Ge2SiO6 (Ibam) by r²SCAN => electron density of states mass 0.50 m_e, effective density of conduction states at 300 K 8.9e+18 per cm³, distance to the next conduction band 1.14 eV, hole mass 5.2 m_e, hole density of states mass 8.2 m_e, effective density of valence states at 300 K 5.9e+20 per cm³
Al4ZnAg3Sr2 (P-4m2) by r²SCAN => width of hyperbolic range 0.00 eV, mean interband ε2 from 800 to 2500 nm 28
Ca2P2O7 (calcium pyrophosphate) (C2/m) by r²SCAN => electron mass (along [10−1]) 0.51 m_e, electron mass (along b) 0.55 m_e, electron mass (at 23° from [101]) 0.59 m_e
Ni4MgCu3O12 (Im-3) by r2SCAN+U => wavelength (dip in reflectance) 520 nm, reflectance (dip in reflectance) 26 %
C12H24MgO2 (P-1) by r2SCAN+rVV10 => nearest neighbours (H–C) 1.09 Å, nearest neighbours (C–O) 1.44 Å, nearest neighbours (Mg–O) 2.09 Å
MoMgRbCl6 (P312) by r2SCAN+U+rVV10 => nearest neighbours (Mo–Cl) 2.47 Å, nearest neighbours (Mg–Cl) 2.50 Å, nearest neighbours (Rb–Cl) 3.23 Å
GaRhCoV (F-43m) by r²SCAN => shear modulus 80.0 GPa, Young's modulus 213 GPa, Poisson ratio 0.33, density 9.12 g/cm³, hydrostatic bulk modulus 213 GPa, universal anisotropy index 2.0
Pd4SrP2 (P42/mnm) by r²SCAN => mean Bader charge (Sr) 1.40 e, mean Bader charge (Pd) -0.16 e, mean Bader charge (P) -0.39 e
Al7Sr (Fm-3m) by r²SCAN => states at the Fermi level 0.29 per eV per atom
Ni6Mg2C (Fm-3m) by r²SCAN => shear modulus 80.4 GPa, Young's modulus 209 GPa, Poisson ratio 0.30, density 6.94 g/cm³, hydrostatic bulk modulus 173 GPa, universal anisotropy index 0.52
Sn4AuNi3Y2 (P-4m2) by r²SCAN => volume 20 Å³ per atom
Sn2Li4Na3 (P-3m1) by r²SCAN => nearest neighbours (Na–Li) 2.76 Å, nearest neighbours (Li–Sn) 2.90 Å
CuCoBa2N (P4/mmm) by r²SCAN => elastic constant (C11) 99.5 GPa, elastic constant (C12) 27.2 GPa, elastic constant (C13) 14.2 GPa, elastic constant (C33) 207 GPa, elastic constant (C44) 16.9 GPa, elastic constant (C66) 17.1 GPa
AlGaHf2 (Amm2) by r²SCAN => formation energy -0.5 eV per atom
Hf2ZrIn3 (Cmmm) by r²SCAN => plasma frequency 4.87 eV, rms Fermi velocity 5.97 ×10⁵ m/s, resistivity times mean free path 12.8 ×10⁻¹⁶ Ω m², lowest plasma frequency 4.26 eV, highest plasma frequency 5.27 eV, resistivity times mean free path along best axis 11.1 ×10⁻¹⁶ Ω m²
IrKRbF6 (P312) by r2SCAN shifted to the HSE06 gap => theoretical onset above band gap 1.07 eV, onset of direct absorption at 10 per μm 5.91 eV, direct absorption at 589 nm 0.00 per μm, efficiency of an ideal solar cell 0.5 μm thick by direct absorption 1.3 %
ReFrF8 (P4/nmm) by r²SCAN => volume 17 Å³ per atom
Al2MgTeS6 (C2/c) by r²SCAN => energy above hull 74 meV/atom, cohesive energy 3.80 eV/atom, density 3.06 g/cm³, formation energy with spin-orbit coupling -0.903 eV/atom
PtCs4H6 (Im-3m) by r2SCAN+rVV10 => nearest neighbours (Pt–H) 1.65 Å, nearest neighbours (Cs–H) 3.17 Å
C8H26Br6O4S4Te (P-1) by r2SCAN+rVV10 => shear modulus 5.5 GPa, Young's modulus 14.2 GPa, Poisson ratio 0.28, density 2.45 g/cm³, hydrostatic bulk modulus 10.7 GPa, universal anisotropy index 0.45
Zn2AgRu (P4/mmm) by r²SCAN => field gradient Vzz (Zn) 5.87 ×10²¹ V/m², field gradient's asymmetry (Zn) 0.38, quadrupole coupling size (Zn) 17.3 MHz, highest NQR line (Zn) 5.06 MHz
GaV4C2P (P-6m2) by r²SCAN => mean Bader basin volume (V) 8.8 Å³, mean Bader basin volume (Ga) 18.4 Å³, mean Bader basin volume (C) 10.8 Å³, mean Bader basin volume (P) 15.9 Å³
NiCu5 (Cmmm) by r²SCAN => elastic constant (C11) 220 GPa, elastic constant (C12) 152 GPa, elastic constant (C13) 149 GPa, elastic constant (C22) 214 GPa, elastic constant (C23) 158 GPa, elastic constant (C33) 216 GPa
Y6Pd2N (P21/c) by r²SCAN => mean Bader basin volume (Y) 19.7 Å³, mean Bader basin volume (Pd) 39.3 Å³, mean Bader basin volume (N) 16.4 Å³